Simulation summary

Compound	Space group	Case	Method	Remark	Result
lithium fluoride (100)/boron arsenide (110) heterojunction	-	-	r²SCAN+rVV10 with HSE06 band edges	-	VBO (film relative to the substrate) -4.17 eV; CBO (film relative to the substrate) 5.93 eV
Cmcm TiSi2(010) on Pnma Cd2GeAs4(001)	-	-	r²SCAN+rVV10	this method failed a lab check: work of separation	work of separation 1.68 J/m2
Ta2Se(001)/zinc oxide (10-10)	-	-	r²SCAN+rVV10	this method failed a lab check: work of separation	work of separation 0.562 J/m2
barium bismuthate (001)/4H silicon carbide (0001)A heterojunction	-	-	r²SCAN+rVV10 with HSE06 band edges	-	VBO (film relative to the substrate) 1.29 eV; CBO (film relative to the substrate) -1.27 eV
indium arsenide (110) with a titanium aluminide overlayer	-	-	r2SCAN meta-GGA	-	specific interface energy γi 0.524 J/m2
gold(111)/barium disilicate (100)	-	-	r²SCAN+rVV10	-	shortest nearest-neighbor distance across the interface 3.17 Å; interface dipole barrier 1.07 eV
InTi3N2	P63/mmc	-	r2SCAN meta-GGA	-	D_calc 6.25 g/cc; decomposition energy (negative if stable) 19 meV per atom; energy of cohesion 5.78 eV per atom; electronic DOS g(EF) 0.54 per eV per atom
Pm-3m ZrIr3(100) on P63/mmc CuAlO2(10-10)	-	-	r²SCAN+rVV10 with HSE06 band edges	this method failed a lab check: a barrier's change between two metals on one substrate	n-type Schottky barrier height 1.67 eV; p-type Schottky barrier height 1.83 eV
barium hexafluoronickelate(IV) (11-20)/germanium selenide (100) heterojunction	-	-	r²SCAN+rVV10 with HSE06 band edges	-	VBO (film relative to the substrate) -3.50 eV; CBO (film relative to the substrate) -0.855 eV
Tc3Sc on alumina	-	-	r²SCAN with HSE06 band edges	a learned potential made the glass; doubtful	p-type Schottky barrier height 4.53 eV
yttrium orthoaluminate (100) covered by titanium nitride (001)	-	-	r²SCAN+rVV10	this method failed a lab check: a work of adhesion's change between two substrates	work of separation 1.38 J/m2; adhesion work (no more than twice the surface energy of the metal) 1.38 J/m2; contact angle (CA) 103 °
Ba2ZnBi2(110)/Sb2TeSe2(0001)	-	-	r²SCAN+rVV10	-	work of separation 0.410 J/m2; shortest nearest-neighbor distance across the interface 3.38 Å
cubic zirconia(110)/TiPtGe(110) heterojunction	-	-	r²SCAN+rVV10 with HSE06 band edges	-	VBO (film relative to the substrate) -3.43 eV; CBO (film relative to the substrate) 0.0566 eV
magnesium(0001)/platinum diselenide (0001)	-	-	r²SCAN+rVV10	-	work of separation 0.774 J/m2; shortest nearest-neighbor distance across the interface 2.65 Å; work function of the film minus that of the substrate -1.08 eV
CdIn2GeN4	I-42m	-	HSE06 with spin-orbit coupling where it matters, averaged at 300 K, over all directions	-	average hole effective mass (HSE06) 0.88 m₀
tetragonal SrCu2O2	I4_1/amd	(100) facet, against: Si	HSE06, as a correction to r²SCAN	-	E_vac − E_VBM (HSE06) 4.41 eV; EA (HSE06) 1.22 eV
PdGa(100)/TbZn(100), lattice match 4	-	-	r²SCAN+rVV10	-	work of separation 2.78 J/m2; shortest nearest-neighbor distance across the interface 2.66 Å; work function of the film minus that of the substrate 1.35 eV
gold(100)/indium sulfide (001)	-	-	r²SCAN+rVV10	this method failed a lab check: work of separation	work of separation 0.920 J/m2
P6/mmm NbB2(10-11) on Fm-3m Cu(111), fit 2	-	-	r²SCAN+rVV10	-	work of separation 3.24 J/m2; shortest nearest-neighbor distance across the interface 2.11 Å; work function of the film minus that of the substrate -0.534 eV
tantalum carbide (100)/aluminum fluoride (01-12)	-	-	r²SCAN+rVV10	this method failed a lab check: work of separation	work of separation 0.423 J/m2
monoclinic Hf6C5	C2/m	-	r2SCAN meta-GGA	-	formation enthalpy -1.04 eV per atom
monolayer MoSe2 on Ru(10-10)	-	-	r²SCAN+rVV10 with HSE06 band edges	this method failed a lab check: a barrier's change between two contacts, against spectra	n-type Schottky barrier height 0.831 eV; p-type Schottky barrier height 0.974 eV
monolayer zirconium nitride chloride contacted by 1T-TaS2	-	-	r²SCAN+rVV10	-	unrelaxed W_sep 0.240 J/m2; sheet-to-surface distance 3.28 Å; contact work function 5.20 eV; vacuum level change (sheet-covered minus bare surface) -0.0222 eV
interface of β-Ga2O3 with β-(AlxGa1−x)2O3 (x = 0.125), (010) orientation, at the in-plane lattice constant of β-Al0.25Ga1.75O3	-	-	a dielectric-dependent hybrid+SOC	this method failed a lab check: barrier for holes	VBO (first layer relative to the second layer) -0.0305 eV